First-principles data

DFT-PBEsol run on SnSi6CGe6 (space group P1) (remark: doubtful: it relaxed to a cell whose proportions differ from the given one's by over 8%) finished: D(E) averaged from about 0.4 eV below to about 0.4 eV above EF = 0.093 states/eV per atom
WC run on Co3Ag2Cu2 (space group R3m), Ni substituting for Cu (site 2 of 2), 25% Ni finished: D(E) averaged from about 0.4 eV below to about 0.4 eV above EF = 0.835 states/eV per atom, spin polarisation near the Fermi level = -61.74 %, cell spin magnetic moment = 10.65 Bohr magnetons, highest spin magnetic moment among all atomic sites = 1.748 Bohr magnetons
DFT-PBEsol run on MnCrNb₂ (space group Fm3̄m, no. 225), neutral Nb antisite on the Cr site, 32-atom cell finished: D(E) averaged from about 0.4 eV below to about 0.4 eV above EF = 0.778 states/eV per atom
TM run on TiNiAl5 (space group R3m), Zr substituting for Ti, 1 in 4 finished: D(E) averaged from about 0.4 eV below to about 0.4 eV above EF = 0.518 states/eV per atom